Simulation summary

LDA gives a Ga substitutional on Al in Ti3Ta3Al2C4 in P-3m1 (16.7% Ga) a density of states N(E) averaged over approximately EF ± 0.4 eV of 0.298 states/eV per atom.
GGA-PBE predicts that a neutral missing Sn atom in Au5Sn in R32 (24-atom cell) (remark: doubtful) has a density of states N(E) averaged over approximately EF ± 0.4 eV of 0.359 states/eV per atom.
LDA gives a two-dimensional structure of Ta3CrSe8 a density of states N(E) averaged over approximately EF ± 0.4 eV of 0.379 states/eV per atom, a spin polarization near the Fermi level of -9.91 % and a largest on-site spin moment of 1.585 Bohr magnetons.
LAK predicts that NaAg2 in Fd-3m has a density of states N(E) averaged over approximately EF ± 0.4 eV of 0.270 states/eV per atom.
LDA gives a Cl substitutional on S in NbWS2Se2 in P-6m2 (1 in 8) a density of states N(E) averaged over approximately EF ± 0.4 eV of 0.469 states/eV per atom.
rev-vdW-DF2 predicts that PbGe in F-43m has a density of states N(E) averaged over approximately EF ± 0.4 eV of 0.198 states/eV per atom.
LDA gives S substituting for P in LaNi2P2 in I4/mmm (5.56% S) a density of states N(E) averaged over approximately EF ± 0.4 eV of 0.574 states/eV per atom.
GGA-PBEsol predicts that the neutral N interstitial in Ni2Zn3Si in Fd-3m (24-atom cell) has a density of states N(E) averaged over approximately EF ± 0.4 eV of 0.356 states/eV per atom.
GGA-PBE predicts that FeNi2Al3 in P-3m1 has a density of states N(E) averaged over approximately EF ± 0.4 eV of 0.609 states/eV per atom.
AM05 gives a neutral missing Ta atom in TaTiCN in P4/mmm (32-atom cell) a density of states N(E) averaged over approximately EF ± 0.4 eV of 0.341 states/eV per atom.
GGA-PBEsol predicts that a neutral O vacancy (6-fold site) in Sr2HfRuO6 in I4/m (30-atom cell) (remark: doubtful) has a density of states N(E) averaged over approximately EF ± 0.4 eV of 0.356 states/eV per atom, a net spin magnetic moment per cell of 5.999 Bohr magnetons and a largest on-site spin moment of 1.674 Bohr magnetons.
r²SCAN gives neutral Se on the Pd site in orthorhombic PdSe2 (24-atom cell) (remark: doubtful: the average over energy may be far from the value at the Fermi level itself, and can even change the other way) a density of states N(E) averaged over approximately EF ± 0.4 eV of 0.546 states/eV per atom.
GGA-PBEsol gives HfTa2Ge4Si2 in P2 a density of states N(E) averaged over approximately EF ± 0.4 eV of 0.256 states/eV per atom and a mixing energy relative to Ta3Ge4Si2 and Hf3Ge4Si2 in the C222 structure of -12.46 meV/atom.
r²SCAN gives Ti2V2GeSi7 in C2 a density of states N(E) averaged over approximately EF ± 0.4 eV of 0.346 states/eV per atom.
GGA-PBEsol predicts that a Mn substitutional on Cu (next to 6 Cu and 6 Rh) in Rh3AgCu4 in P3m1 (25% Mn) has a density of states N(E) averaged over approximately EF ± 0.4 eV of 0.843 states/eV per atom and a net spin magnetic moment per cell of 0.000 Bohr magnetons.
r2SCAN+rVV10 gives TaSe2 in P6_3/mmc (remark: doubtful) a density of states N(E) averaged over approximately EF ± 0.4 eV of 0.619 states/eV per atom.
revTPSS predicts that ZrNb3C4 in R-3m has a density of states N(E) averaged over approximately EF ± 0.4 eV of 0.329 states/eV per atom.
LDA gives a Ga substitutional on Ge in BeGeAs2 in R3m (1 in 7) a density of states N(E) averaged over approximately EF ± 0.4 eV of 0.130 states/eV per atom.
GGA-PBE gives RhAl in R-3m (remark: doubtful) a density of states N(E) averaged over approximately EF ± 0.4 eV of 0.301 states/eV per atom.
LDA predicts that RuNiSi4 in C2/m has a density of states N(E) averaged over approximately EF ± 0.4 eV of 0.277 states/eV per atom.
GGA-PBE gives Ta8C5 in R-3m a density of states N(E) averaged over approximately EF ± 0.4 eV of 0.418 states/eV per atom.
optB88-vdW gives rock-salt ZrN in Fm-3m a density of states N(E) averaged over approximately EF ± 0.4 eV of 0.318 states/eV per atom.
GGA-PBEsol gives a C substitutional on N (next to 6 Ti) in ZrTi3Nb2N6 in P4/mmm (16.7% C) a density of states N(E) averaged over approximately EF ± 0.4 eV of 0.385 states/eV per atom.
optB88-vdW predicts that neutral Se on the S site in Pt5S2Se8 in P-3m1 (45-atom cell) has a density of states N(E) averaged over approximately EF ± 0.4 eV of 0.241 states/eV per atom.
GGA-PBE gives a neutral missing Rh atom in Nb3Rh in Pm-3n (32-atom cell) a density of states N(E) averaged over approximately EF ± 0.4 eV of 1.004 states/eV per atom.
LDA predicts that a Ga substitutional on Sn (site 3 of 5) in CuSn5O6 in P4mm (20% Ga) has a density of states N(E) averaged over approximately EF ± 0.4 eV of 0.131 states/eV per atom.
revPBE predicts that a Sn substitutional on Si (site 2 of 4) in PtNi3Si4 in Pmc2_1 (12.5% Sn) has a density of states N(E) averaged over approximately EF ± 0.4 eV of 0.291 states/eV per atom.
GGA-PBEsol gives a neutral missing Hf atom (next to 3 C and 3 N) in Hf2ZrCN2 in P3m1 (24-atom cell) a density of states N(E) averaged over approximately EF ± 0.4 eV of 0.167 states/eV per atom.
LDA predicts that Sr3CdIrO6 in R-3c (remark: doubtful) has a density of states N(E) averaged over approximately EF ± 0.4 eV of 0.365 states/eV per atom and a spin polarization near the Fermi level of -26.29 %.
GGA-PBE predicts that an In substitutional on Sn (site 1 of 6) in AuCuSn2 in P3m1 (5.56% In) has a density of states N(E) averaged over approximately EF ± 0.4 eV of 0.336 states/eV per atom.
GGA-PBE gives an Ag substitutional on Pt (6-fold site) in BaPt5 in P6/mmm (6.67% Ag) (remark: doubtful: the average over energy may be far from the value at the Fermi level itself, and can even change the other way) a density of states N(E) averaged over approximately EF ± 0.4 eV of 0.715 states/eV per atom.
GGA-PBE gives HfZrVN3 in P3m1 (remark: doubtful) a density of states N(E) averaged over approximately EF ± 0.4 eV of 0.547 states/eV per atom.